Calculated properties

Ta2Te (P4/nmm) was studied in r2SCAN, where its intrinsic resistivity at 300 K equals 230.0 μΩ cm.

Within HSE06 with spin–orbit coupling, holes in CuAlGeTe4 (I-4) is found to have a thermopower S with 1e+18 carriers/cm³ at room temperature of 359 μV K⁻¹, a thermopower S with 1e+19 carriers/cm³ at room temperature of 193 μV K⁻¹, a thermopower S with 1e+20 carriers/cm³ at room temperature of 99 μV K⁻¹ and a thermopower S with 1e+21 carriers/cm³ at room temperature of 39 μV K⁻¹.

NiRhTeO6 (P42nm) was studied in r2SCAN+U, where its one-dimensional r.m.s. amplitude of vibration of nickel atoms at 298 K equals 0.059 Å, its one-dimensional r.m.s. amplitude of vibration of rhodium atoms at 298 K equals 0.048 Å, its one-dimensional r.m.s. amplitude of vibration of tellurium atoms at 298 K equals 0.049 Å and its one-dimensional r.m.s. amplitude of vibration of oxygen atoms at 298 K equals 0.072 Å.

NbCoGe (F-43m) was studied in r2SCAN, where its vibrational Helmholtz free energy at 50 K equals 41 meV/atom, its vibrational Helmholtz free energy at 100 K equals 39 meV/atom, its vibrational Helmholtz free energy at 200 K equals 27 meV/atom, its vibrational Helmholtz free energy at 298 K equals 5 meV/atom, its vibrational Helmholtz free energy at 600 K equals -105 meV/atom and its vibrational Helmholtz free energy at 1000 K equals -309 meV/atom.

Within r2SCAN, Na3GaS3 (P21/c) is found to have a ⟨ε∞⟩ of 3.70, an average static dielectric constant of 9.6, a mean energy ⟨ħω⟩ of the polar phonon modes of 30 meV and a mean energy of the phonon modes ⟨Eph⟩ of 22 meV.

Within r2SCAN, Sr2ZnSbP (Cmc21) is found to have a refractive index for polarisation parallel to the a-axis of 3.141, a refractive index for light polarized along the b axis of 2.814 and a refractive index for light polarized along the c axis of 2.876.

Within r2SCAN with spin–orbit coupling, MgBeSn2As4 (I-4) (remark: The undoped crystal's own electrons and holes change the coefficient by 10 μV/K or more up to 10¹⁸ per cm³ at 900 K, and the second set's often at heavier doping and lower temperature too. Those values hang on the gap, and on giving electrons and holes the same relaxation time. r2SCAN usually makes a gap too narrow. HSE06 gives these bands a gap of 1.20 eV) is found to have an intrinsic a-axis thermopower at 600 K of -359 μV K⁻¹, an intrinsic a-axis thermopower at 900 K of -237 μV K⁻¹, a Seebeck tensor component Scc at 600 K without doping of -122 μV K⁻¹ and a Seebeck tensor component Scc at 900 K without doping of 21 μV K⁻¹.

Within r2SCAN+rVV10, alpha-mercury(II) sulfide is found to have an a-axis CTE at room temperature of 15.9 10⁻⁶/K, a b-axis CTE at room temperature of 15.9 10⁻⁶/K and a c-axis CTE at room temperature of 21.0 10⁻⁶/K. In experiments on it, the linear thermal expansion coefficient is 17.78 10⁻⁶/K (cinnabar, in the basal plane, 298 K) and the linear thermal expansion coefficient is 18.8 10⁻⁶/K (cinnabar (α), along c, 293 to 473 K).

MgPtO3 (R3c) was studied in r2SCAN, where its max. phonon frequency equals 679 1/cm, its highest zone-centre LO frequency equals 679 1/cm, its ⟨ωph⟩ equals 406 1/cm, its TD derived from the average phonon frequency equals 779 K, its maximum phonon gap width Δω_max equals 66 1/cm and its ZPVE equals 75.6 meV/atom.

Within HSE06 with spin–orbit coupling, electrons in uranyl selenite (P21/m) (remark: The electrons are so heavy that they may hop rather than move in bands, which the calculation assumes) is found to have a thermopower S with 1e+18 carriers/cm³ at 900 K of -870 μV K⁻¹, a thermopower S with 1e+19 carriers/cm³ at 900 K of -672 μV K⁻¹, a thermopower S with 1e+20 carriers/cm³ at 900 K of -474 μV K⁻¹ and a thermopower S with 1e+21 carriers/cm³ at 900 K of -275 μV K⁻¹.

Within HSE06 with spin–orbit coupling, electrons in Ir4Si5 (P21/m) is found to have a thermopower S with 1e+18 carriers/cm³ at room temperature of -2 μV K⁻¹, a thermopower S with 1e+19 carriers/cm³ at room temperature of -2 μV K⁻¹, a thermopower S with 1e+20 carriers/cm³ at room temperature of -2 μV K⁻¹ and a thermopower S with 1e+21 carriers/cm³ at room temperature of 0 μV K⁻¹.

Within r2SCAN, pyrochlore Sm2Tc2O7 (at 600 K) is found to have a phonon thermal conductivity (κph) of 2.2 W/mK, a lattice thermal conductivity κl in the absence of isotopic disorder of 2.2 W/mK, a κ_lat (grain size 100 nm) of 1.8 W/mK, a phonon thermal diffusivity of 0.72 mm²/s, a volumetric heat capacity at constant volume of 3.06 MJ/(m³ K) and an anharmonic phonon linewidth as a percentage of phonon frequency (weighted by heat capacity) of 7.2.